DFT results

ωB97X-D3(BJ) run on the transition state of the gas-phase reaction Hf(CH3O)(MeCp)2(CH3) + C6H5OH → Hf(OC6H5)(MeCp)2(CH3) + CH3OH, singlet path; second reactant: a molecular model of a phenolic hydroxyl; surface modeled: an oxidised carbon mask, or a resist finished: length of the Hf-O bond being cleaved = 2.18 angstrom, MBO of the breaking Hf–O bond = 0.59, length of the H-O bond being cleaved = 1.20 angstrom, MBO of the breaking H–O bond = 0.44, forming Hf–O bond length = 2.41 angstrom, MBO of the forming Hf–O bond = 0.41
B3LYP-D4/C-PCM run on first transition state in the aqueous cleavage of the Hf-O bond of Hf(OH)3-OY(OH)2(H2O) (a cluster model of doped or mixed HfO2) by HF, 3 further explicit waters, etchant at 1 mol/L, a path on which the metal first binds the new group; at this point: Hf-F forms finished: d(Hf–O) for the bond to the leaving group = 2.145 angstrom, magnitude of the imaginary wavenumber = 70 1/cm, forming Hf–F bond distance = 3.057 angstrom, angle of the bond being formed to the leaving-group bond = 75 degrees
B3LYP-D4/C-PCM run on first intermediate in the aqueous cleavage of the Hf-O bond of Hf(OH)3-OHf(OH)3 (a cluster model of HfO2) by two HF, 3 further explicit waters, etchant at 1 mol/L, its parts already together, a path on which the metal first binds the new group; at this point: with the bond whole and a new group other than water on the metal finished: d(Hf–O) for the bond to the leaving group = 2.201 angstrom, Hf–F bond distance (new bond) = 2.025 angstrom, angle between the newly formed bond and the leaving-group bond = 84 degrees
B3LYP-D4/C-PCM run on the third transition state in the aqueous cleavage of the Hf-O bond of Hf(OH)3-OAl(OH)2(H2O) (a cluster model of doped or mixed HfO2) by H2O2 (keeping its O-O bond), 3 further explicit waters, etchant at 1 mol/L, a path on which the metal first binds the new group; at this point: Hf-O forms and 3 H transfers finished: d(Hf–O) for the bond to the leaving group = 2.227 angstrom, magnitude of the imaginary wavenumber = 763 1/cm, forming Hf–O bond distance = 2.104 angstrom, angle of the bond being formed to the leaving-group bond = 95 degrees
B3LYP-D4/C-PCM run on transition state in the aqueous cleavage of the Hf-O bond of Hf(OH)3-OHf(OH)3 (a cluster model of HfO2) by OH⁻, 2 further explicit waters, etchant at 1 mol/L, hydrolysis; at this point: Hf-O breaks finished: d(Hf–O) for the bond to the leaving group = 3.287 angstrom, magnitude of the imaginary wavenumber = 87 1/cm
ωB97X-D3(BJ) run on gas-phase reaction Hf(CH3O)(MeCp)2(CH3) + HOSiH2OSiH2OH → Hf(OSiH2OSiH2OH)(CH3O)(MeCp)2 + CH4, second reactant: a molecular model of a pair of neighbouring silanols; surface modeled: silica finished: distance between the newly bonded Hf and O atoms in the first product = 1.99 angstrom, Mayer bond order (MBO) of the newly formed Hf–O bond in the first product = 0.92, Hirshfeld charge of Hf in the first product = 0.64 e, length of the new hydrogen–carbon bond in the second reaction product = 1.10 angstrom, Mayer bond order (MBO) of the newly formed H–C bond in the second product = 1.00
B3LYP-D4/C-PCM run on third intermediate in the aqueous cleavage of the Hf-O bond of HfF3-OSi(OH)3 (a cluster model of a silicate of Hf) by HF, 3 further explicit waters, etchant at 1 mol/L, a path on which the metal first binds the new group; at this point: with the bond whole and a new group other than water on the metal finished: d(Hf–O) for the bond to the leaving group = 2.281 angstrom
ωB97X-D3(BJ) run on gas-phase reaction Hf(CH3O)3Cp + Si(OH)(CH3)(OSiH3)2 → Hf(OSi(CH3)(OSiH3)2)(CH3O)2Cp + CH3OH, second reactant: a molecular model of a silanol beside a methyl; surface modeled: a low-k organosilicate finished: distance between the newly bonded Hf and O atoms in the first product = 1.98 angstrom, Mayer bond order (MBO) of the newly formed Hf–O bond in the first product = 0.88, Hirshfeld charge of Hf in the first product = 0.74 e, length of the new hydrogen–oxygen bond in the second reaction product = 0.96 angstrom, Mayer bond order (MBO) of the newly formed H–O bond in the second product = 0.98
ωB97X-D3(BJ) run on gas-phase reaction Hf(N(CH3)2)3Cp + HOSiH2OSiH2OH → Hf(OSiH2OSiH2OH)(N(CH3)2)2Cp + HN(CH3)2, second reactant: a molecular model of a pair of neighbouring silanols; surface modeled: silica finished: distance between the newly bonded Hf and O atoms in the first product = 1.97 angstrom, Mayer bond order (MBO) of the newly formed Hf–O bond in the first product = 0.97, Hirshfeld charge of Hf in the first product = 0.68 e, length of the new hydrogen–nitrogen bond in the second reaction product = 1.01 angstrom, Mayer bond order (MBO) of the newly formed H–N bond in the second product = 0.98
ωB97X-D3(BJ) run on gas-phase reaction Hf(CH3O)3Cp + SiH3NHSiH3 → Hf(N(SiH3)2)(CH3O)2Cp + CH3OH, second reactant: a molecular model of an imide bridge; surface modeled: silicon nitride finished: length of the first reactant's hafnium–oxygen bond undergoing reaction = 1.94 angstrom, Mayer bond index for the Hf-O bond that reacts in the first reactant = 1.02, Hirshfeld charge of Hf in the first reactant = 0.73 e, H–N bond length (reacting bond, second reactant) = 1.01 angstrom, Mayer bond order of the reacting H-N bond in the second reactant = 0.91
B3LYP-D4/C-PCM run on the second transition state in the aqueous cleavage of the Hf-O bond of Hf(OH)3-OY(OH)2(H2O) (a cluster model of doped or mixed HfO2) by HCl, 3 further explicit waters, etchant at 1 mol/L, its parts already together, a path on which the metal first binds the new group; at this point: Hf-O breaks finished: d(Hf–O) for the bond to the leaving group = 3.076 angstrom, magnitude of the imaginary wavenumber = 90 1/cm
B3LYP-D4/C-PCM run on second intermediate in the aqueous cleavage of the Hf-O bond of HfF3-OSi(OH)3 (a cluster model of a silicate of Hf) by H2O2 (keeping its O-O bond), 3 further explicit waters, etchant at 1 mol/L, a path on which the metal first binds the new group; at this point: with the bond whole and a new group other than water on the metal finished: d(Hf–O) for the bond to the leaving group = 2.295 angstrom
B3LYP-D4/C-PCM run on the first intermediate in the aqueous cleavage of the Hf-O bond of Hf(OH)2F-OHf(OH)3 (a cluster model of HfO2) by H2O2 (keeping its O-O bond), 3 further explicit waters, etchant at 1 mol/L, a path on which the metal first binds the new group; at this point: with the bond whole and a new group other than water on the metal finished: d(Hf–O) for the bond to the leaving group = 2.151 angstrom
ωB97X-D3(BJ) run on gas-phase reaction Hf(N(CH3)2)3Cp + Si(OH)(NH2)3 → Hf(OSi(NH2)3)(N(CH3)2)2Cp + HN(CH3)2, second reactant: a molecular model of a silanol on nitride; surface modeled: silicon nitride finished: distance between the newly bonded Hf and O atoms in the first product = 1.97 angstrom, Mayer bond order (MBO) of the newly formed Hf–O bond in the first product = 1.00, Hirshfeld charge of Hf in the first product = 0.67 e, length of the new hydrogen–nitrogen bond in the second reaction product = 1.01 angstrom, Mayer bond order (MBO) of the newly formed H–N bond in the second product = 0.98
B3LYP-D4/C-PCM run on the second transition state in the aqueous cleavage of the Hf-O bond of HfF3-OSi(OH)3 (a cluster model of a silicate of Hf) by HCl, 3 further explicit waters, etchant at 1 mol/L, its parts already together, a path on which the metal first binds the new group; at this point: Hf-O breaks finished: d(Hf–O) for the bond to the leaving group = 2.892 angstrom, magnitude of the imaginary wavenumber = 90 1/cm
B3LYP-D4/C-PCM run on the third transition state in the aqueous cleavage of the Hf-O bond of Hf(OH)3-OHf(OH)3 (a cluster model of HfO2) by HF2⁻, 2 further explicit waters, etchant at 1 mol/L, a path on which the metal first binds the new group; at this point: Hf-F forms finished: d(Hf–O) for the bond to the leaving group = 2.165 angstrom, magnitude of the imaginary wavenumber = 91 1/cm, forming Hf–F bond distance = 3.167 angstrom, angle of the bond being formed to the leaving-group bond = 87 degrees
B3LYP-D4/C-PCM run on first intermediate in H2SO4-induced Hf–O bond rupture in water for a Hf(OH)3–OHf(OH)3 cluster representing HfO2, 3 further explicit waters, etchant at 1 mol/L, its parts already together, a path on which the metal first binds the new group; at this point: with the bond whole and a new group other than water on the metal finished: d(Hf–O) for the bond to the leaving group = 2.152 angstrom
ωB97X-D3(BJ) run on gas-phase Hf(CH3O)4 + SiH4 silylation product complex before separation into Hf(CH3O)3(SiH3) and CH3OH, singlet spin state finished: scissile Hf–O bond distance = 2.35 angstrom, Hf-O MBO (bond broken on reaction) = 0.29, scissile H–Si bond distance = 3.75 angstrom, H-Si MBO (bond broken on reaction) = 0.00, Hf-Si bond distance (bond that forms during the reaction) = 2.75 angstrom, MBO of the Hf–Si bond that forms in the reaction = 0.86
ωB97X-D3(BJ) run on gaseous Hf(OEt)2, name: diethoxohafnium finished: distance from central Hf to ligand O = 1.902 angstrom, O-Hf-O bond angle = 138 degrees
B3LYP-D4/C-PCM run on first transition state in the aqueous cleavage of the Hf-O bond of Hf(OH)3-OZr(OH)3 (a cluster model of doped or mixed HfO2) by H3PO4, 3 further explicit waters, etchant at 1 mol/L, a path on which the metal first binds the new group; at this point: Hf-O forms finished: d(Hf–O) for the bond to the leaving group = 1.963 angstrom, magnitude of the imaginary wavenumber = 55 1/cm, forming Hf–O bond distance = 3.306 angstrom, angle of the bond being formed to the leaving-group bond = 79 degrees
B3LYP-D4/C-PCM run on the third transition state in the aqueous cleavage of the Hf-O bond of Hf(OH)3-OZr(OH)3 (a cluster model of doped or mixed HfO2) by H3PO4, 3 further explicit waters, etchant at 1 mol/L, a path on which the metal first binds the new group; at this point: Hf-O forms finished: d(Hf–O) for the bond to the leaving group = 2.151 angstrom, magnitude of the imaginary wavenumber = 85 1/cm, forming Hf–O bond distance = 2.960 angstrom, angle of the bond being formed to the leaving-group bond = 76 degrees